DFT results

ordered Hf0.5Zr0.5O2 (#7), Sr_Hf-Sr_Hf, polar orthorhombic phase, Hf and Zr in alternate (001) planes, charge -1, spin 1/2, about C1 symmetry, nucleus: O with 1 O at 2.06 Å, 2 Hf at 2.16 to 2.28 Å and 2 Zr at 2.16 to 2.38 Å, 2.06 Å from the atom with the most spin; HSE06 (remark: this charge is never the stable one); l = 1 component of the spin population in the atom's PAW sphere 0.317 electrons
beta-gallium(III) oxide, C_O-Cl_O, charge 0, spin 1/2, on the O site with 3 Ga at a mean 1.91 Å and the O site with 4 Ga at a mean 2.01 Å, about Cs symmetry, nucleus: O with 4 Ga at 1.86 to 2.14 Å, 2.79 Å from the atom with the most spin, mean of 2 alike; HSE06 (remark: this charge is never the stable one); l = 1 component of the spin population in the atom's PAW sphere 0.025 electrons
monoclinic HfO2 (P21/c), N on O's site next to interstitial Li, charge +1, spin 1/2, on the O site with 3 Hf at a mean 2.08 Å, about C1 symmetry, nucleus: O with 3 Hf at 2.07 to 2.15 Å and 1 Li at 2.27 Å, 2.67 Å from the atom with the most spin; HSE06 (remark: this charge is never the stable one); l = 1 component of the spin population in the atom's PAW sphere 0.032 electrons
α-aluminum oxide (#167), Ge_Al-Zr_Al, charge -1, spin 1/2, about C3 symmetry, nucleus: O with 3 Al at 1.82 to 1.92 Å and 1 Ge at 2.00 Å, 2.0 Å from the atom with the most spin, mean of 3 alike; HSE06; l = 1 component of the spin population in the atom's PAW sphere 0.046 electrons
zircon-type hafnium orthosilicate, N_O-Y_Hf, charge 0, spin 1, about Cs symmetry, nucleus: N with 1 Si at 1.77 Å, 1 Hf at 2.23 Å and 1 Y at 2.68 Å, part of the defect and with the most spin; HSE06; l = 1 component of the spin population in the atom's PAW sphere 1.106 electrons
monoclinic ZrO2 (P21/c), Y on Zr's site, charge +1, spin 1, about C1 symmetry, nucleus: O with 2 Zr at 2.17 to 2.20 Å and 1 Y at 2.37 Å, with the most spin; HSE06 (remark: a lower, rearranged state exists); l = 1 component of the spin population in the atom's PAW sphere 0.660 electrons
aluminum nitride, Mg_Al-Mg_Al, charge -1, spin 1/2, about Cs symmetry, nucleus: N with 2 Al at 1.86 Å and 2 Mg at 2.07 to 2.14 Å, with the most spin; HSE06; l = 1 component of the spin population in the atom's PAW sphere 0.463 electrons
cubic Y2O3 (Ia-3), Ge on Y's site next to Zr on Y's site, charge +1, spin 1/2, on the Y site with 6 O at a mean 2.28 Å and the Y site with 6 O at a mean 2.28 Å, about C1 symmetry, nucleus: O with 1 Ge at 1.90 Å and 3 Y at 2.37 to 2.52 Å, 1.9 Å from the atom with the most spin; HSE06 (remark: this charge is never the stable one); l = 1 component of the spin population in the atom's PAW sphere 0.097 electrons
hexagonal boron nitride, N_B-H_i, at the measured lattice, charge -2, spin 1/2, about C1 symmetry, nucleus: N with 1 N at 1.35 Å and 2 B at 1.44 to 1.51 Å, 1.35 Å from the atom with the most spin; HSE06; l = 1 component of the spin population in the atom's PAW sphere 0.248 electrons
quartz (silicon dioxide) (#154), Ga_Si-Cu_i, charge -1, spin 1/2, about C1 symmetry, nucleus: O with 2 Si at 1.60 to 1.72 Å and 1 Cu at 2.29 Å, 2.29 Å from the atom with the most spin; HSE06 (remark: this charge is never the stable one); l = 1 component of the spin population in the atom's PAW sphere 0.098 electrons
sinoite (disilicon dinitride oxide), Al_Si-N_O, charge 0, spin 1, about C1 symmetry, nucleus: N with 3 Si at 1.70 to 1.74 Å, 2.73 Å from the atom with the most spin; HSE06; l = 1 component of the spin population in the atom's PAW sphere 0.047 electrons
tetragonal STO (#140), Mg_Ti-H_i, charge 0, spin 1/2, about C1 symmetry, nucleus: O with 1 H at 1.82 Å, 1 Ti at 1.86 Å, 1 Mg at 2.07 Å and 3 Sr at 2.71 to 2.92 Å, 2.76 Å from the atom with the most spin; HSE06 (remark: this charge is never the stable one; some of the distortion may be the host's own); l = 1 component of the spin population in the atom's PAW sphere 0.044 electrons